Simulation summary

We ran PBEsol on the band of the O-H stretch of weakly hydrogen-bonded OH bonded to two Al (2 modes per cell) at the reacting site before the step O-H* + (O)2MoF4* → (O)3MoF3* + HF (earlier: MoF6 binds at O-H and loses F as HF, then the grafted group loses F as HF to another O-H) on hydroxylated α-Al2O3(0001), with 15.3 bridging OH per nm² (1.4 nm² cell) (remark: such values missed their lab check in r2SCAN+rVV10) and found that its intensity-weighted average harmonic wavenumber is 3682 1/cm.

We ran r2SCAN on a B substitutional on Nb in B-Nb2O5 (remark: the spin is unsure) and found that its unpaired electron number in the q = +3 state is 1, its unpaired electron number in the q = +2 state is 2, its unpaired electron number in the q = -2 state is 0.0, its B local moment for q = +3 (PAW sphere) is 0.00 μ_B and its B local moment for q = +2 (PAW sphere) is 0.00 μ_B.

We ran HISS on substitutional zinc (Zn_Hf) near the interface in an amorphous HfO2-on-InGaZn4O7 stack, both layers amorphous (within a-HfO2, 1.1 Å beyond interface 2, first shell of 6 O) (remark: one site in one model; involves a charge at which the stack's own anions bond to each other; not converged with the cell's size; the same calculation in HSE06 missed its lab check) and found that its effective correlation energy U_eff at charge state -1 is -0.31 eV.

When MoHCp(CO)3 adsorbed on Mo(110) precovered with 9.1 CO per nm² (slab area 1.75 × 10⁻¹⁴ cm² per cell) is calculated with rev-vdW-DF2, the Bader charge on the adsorbate (net) is -2.13 e, the work-function difference between the surface with and without the adsorbate is -0.63 eV and the upper end of the adsorbate's harmonic vibrational spectrum is 3163 1/cm.

When gaseous YCp2(SH) (name: bis(cyclopentadienyl)(sulfanyl)yttrium) is calculated with r2SCAN-D4//ωB97X-D3(BJ) (remark: not checked against measurements), the vertical ionisation energy (VIE) is 8.07 eV, the adiabatic ionization energy (AIE) is 7.69 eV, the vertical first electron affinity is 0.39 eV, the adiabatic electron affinity EA_ad is 0.56 eV and the anion vertical detachment energy is 0.61 eV.

We ran r2SCAN on a-In-W-O (In:W = 5:1) containing an H_i defect (EF − E_CBM = 0, Δμ = 0 with respect to ½H2) (remark: a learned potential made the glass; not checked against measurements; single trapped electrons weren't searched, and may be lower in hybrids) and found that its formation energy spread (1σ) over sites at charge +1 is 0.22 eV, its formation energy spread (1σ) over sites at charge -1 is 0.28 eV and its intersite standard deviation of the energy of formation at charge -1 (hydride centres only at charge -1) is 0.27 eV.

When an O atom (bonded to 2 Si at 1.61 to 1.62 Å with an angle of 132°; 4.5 Å from the defect's centre; 0.5 Å into the amorphous SiO2 from the interface) at In on Si's site with added H (charge 0; 3.2 Å into the Si from the interface) in a stack of SiO2 on Si(001) is calculated with r2SCAN ΔSCF on HSE06 geometries (remark: atoms' shifts narrowly missed their lab check; one small model of the interface), the O 1s CLS vs. mean BE inside defect-free a-SiO2 is -0.87 eV.

When substitutional gallium (Ga_Hf) near the interface in an amorphous HfO2-on-InGa3Zn2O8 stack, both layers amorphous (within a-HfO2, 6.1 Å beyond interface 1, first shell of 7 O) is calculated with TASK (remark: one site in one model; shallow levels aren't counted; includes a wider rearrangement of the stack; a charge that is stable in HSE06 wasn't tried in r2SCAN), the energetically favored charge state with the Fermi level at the top of the valence band of amorphous InGa3Zn2O8 is 2 e and the equilibrium charge state at EF = EC in a-InGa3Zn2O8 is -1 e.

When Mg/Si co-substituted wurtzite AlN with cation-site fractions of 16.7% Mg and 16.7% Si ((0001) film, -1% biaxial strain, Al32Mg8Si8N48 SQS cell, homogeneous polarization switching via the h-BN-like structure) is calculated with LDA (remark: the same calculation in r2SCAN+rVV10 missed its lab check; real films switch at far lower fields), the homogeneous-switching coercive field from the path's steepest slope, forward is 41.4 MV/cm and the intrinsic Ec from the steepest slope of the path (backward) is 41.6 MV/cm.

We ran ωB97M-V//ωB97X-D3(BJ) on the gas-phase dissociation Co(CO)(NO)(NMe3)⁻ → Co(CO)(NMe3) + NO⁻ (remark: not checked against measurements; spin-contaminated) and found that its reaction energy for dissociation at 0 K is 1.92 eV.

When La3Cd2As6 [C2/m] (r2SCAN structure, axes b < c < a) is calculated with HSE06 + Boltzmann transport with a constant mean free path (remark: not checked against measurements), the Δρ⊥/ρ0 (orbital, averaged over three axes, Bλ = 100 T·nm) is 4.5 %, the Δρ⊥/ρ0 (orbital, averaged over three axes, Bλ = 1000 T·nm) is 120 %, the three-axis-averaged longitudinal orbital magnetoresistance at Bλ = 100 T·nm is 4.2 % and the three-axis-averaged longitudinal orbital magnetoresistance at Bλ = 1000 T·nm is 86 %.

We ran r2SCAN on an H atom (neighbours Zn at 1.68 Å (which has 3 O), Zn at 1.90 Å (3 O), Zn at 2.09 Å (4 O); nearest O at 2.65 and 2.95 Å) at an O vacancy holding one H (charge +1; as H on metal; the missing O was bonded to 1 Ga and 3 Zn; nearest metals Zn at 1.7 Å, Zn at 2.1 Å, Zn at 2.2 Å, Ga at 3.0 Å and Zn at 3.4 Å) in gallium zinc oxide (amorphous, 1 Ga per 5 Zn) (remark: such values missed their lab check, which had only other elements; a learned potential made the glass) and found that its ²H quadrupole coupling C_Q (eQV_zz/h) is 0.053 MHz and its quadrupolar asymmetry is 0.29.

We ran RPBE on rescaled r2SCAN geometries on a suspended (001)-oriented film, 1.99 nm in thickness, of Al3Hf intermetallic [I4/mmm] (Al3Ti-type (D022), 9 atomic planes, Al-terminated top and bottom) (remark: not checked against measurements) and found that its formation energy per atom relative to the bulk compound at 0 K (chemical potential of excess atoms taken from aluminum metal) is 0.127 eV atom⁻¹ and its surface energy per nominal area at 0 K (excess atoms referenced to Al metal) is 1.16 J/m².

When an O atom (bonded to 2 In and 2 Ga; 2.81 Å from the defect) at an O vacancy with one H 2.1 Å away (charge -1; as H on metal; the missing O was bonded to 1 In and 2 Ga; the metals nearest to the vacant site are Ga at 1.6 Å, Ga at 1.6 Å, In at 2.3 Å, Ga at 3.5 Å and Ga at 3.8 Å) in amorphous indium gallium zinc oxide with an atomic ratio of In:Ga:Zn = 2:3:1 is calculated with HSE06 on r2SCAN geometries (remark: such values missed their lab check; a learned potential made the glass; metals trap two of the electrons, and in HSE06 such forms are almost never as stable as charge +1), the ¹⁷O QCC (C_Q) is -3.82 MHz.

When H3PO4-promoted hydrolysis by water of the Si-O bond of a Si(C2H5)(CH3)2-OSiH3 model cluster (silylated oxide or low-k film), aqueous (1 M etchant, +3 explicit H2O, direct reaction, no adduct formed) is calculated with B3LYP-D4/C-PCM (remark: this method missed its lab check), the ΔG at 25 °C from the lower to the upper of the two points defining the ωB97M-V barrier is 107.0 kJ/mol.

When Cl on C's site next to vanadium (V, which isn't a vacancy) on Si's site in 4H-SiC [P63mc] (4H polytype, charge +1, spin 3/2, on the quasi-cubic site of C and the quasi-cubic site of Si, about Cs symmetry, nucleus: Cl with 3 Si at 2.24 to 2.55 Å and 1 V at 2.35 Å, part of the defect, 2.35 Å from the atom with the most spin) is calculated with DD-PBE0 on HSE06 geometries (remark: the isotropic part lacks core polarization), the isotropic hyperfine parameter A_iso of chlorine-35 is 27.6 MHz and the ³⁵Cl dipolar hyperfine constant T (A∥ = a_iso + 2T) is 0.61 MHz.

We ran RPBE//rev-vdW-DF2 on atomic Al adsorbed on Ru(0001) precovered with 13.8 Al per nm² (1.02 nm² cell) (remark: the same calculation in rev-vdW-DF2 missed its lab check on clean surfaces; the surface itself rearranges) and found that its formation energy with respect to Al(s) is -0.38 eV and its change in adsorption energy relative to the clean surface (positive = weaker binding) is 0.13 eV.

We ran rev-vdW-DF2//r2SCAN+rVV10 on the removal of one surface atom as Ti(g) on reconstructed C54 TiSi2(001) slab with 3.8 N per nm² adsorbed (periodic surface cell, 1.57 nm² in area) (remark: not checked against measurements; a rebuilt layer, which a real surface needn't reach; an upper bound) and found that its lowest-energy removal cost among the sites examined, any ligands taken off the surface is 7.98 eV.

We ran PBEsol on r2SCAN geometries on a Ni substitutional on Ir in IrAl intermetallic [Pm-3m] (remark: not checked against measurements; may not be converged with the cell's size) and found that its solution energy of Ni relative to bulk Ni and bulk Ir is 0.51 eV.

When one impact of a neutral 50 eV Ar atom on reconstructed variant of F-bearing amorphous SiO2 (impinging along the normal, 0.1 Å off the middle of the widest gap between top atoms, lateral distances 1.84 Å to F sitting 0.5 Å below the top and 1.56 Å to O sitting 1.2 Å below the top, 0 K slab, depths referenced to the host's top atom (positive below, negative above)) is calculated with r2SCAN molecular dynamics (remark: one trajectory, not a mean; a learned potential made the glass), the projectile depth d(t = 61.8 fs) is 4.57 Å, the projectile depth d(t = 180.7 fs) is 6.55 Å and the projectile depth d(t = 335.5 fs) is 5.95 Å.

When the CCHCHC(O)CCHCHC* fragmentation step giving CCHCHCCO* + CHCHC* on an Pt(111) slab is calculated with RPBE//rev-vdW-DF2, the reaction barrier measured from the adsorbed reactant is 0.99 eV.

We ran r2SCAN+rVV10 on Mg/Si co-substituted wurtzite Al0.67Sc0.33N with cation-site fractions of 2.08% Mg and 2.08% Si (σ = 0, single SQS configuration, Al30Sc16SiMgN48) (remark: this method missed its lab check) and found that its ε∞ perpendicular to c is 4.96 and its out-of-plane optical dielectric constant (parallel to c) is 5.22.

When a C dangling bond (backed by three C, a C on a Si site of the top layer) with As in place of the C near the interface of SiO2 on the polar faces of 4H-SiC (model 4) (4H-SiC(0001) Si-face/SiO2, interface no. 1, 1.1 Å on the semiconductor side) is calculated with HSE06 (remark: one site in one model), the net spin moment, q = +2 is 0.00 μ_B, the d(As–C), shortest bond of the As atom, q = +2 is 1.848 Å and the IAO atomic charge of As for the defect in charge state +2 is 1.29 e.

We ran BEEF-vdW on rev-vdW-DF2 geometries on an ordered monolayer of the thiol C11H25NS (R-SH → RS* + ½ H2, R = 11-aminoundecyl) on clean Ir(111) single-crystal surface (1-molecule cell, 5.24 molecules/nm²) (remark: not checked against measurements) and found that its work function Φ of the uncoated substrate is 5.72 eV.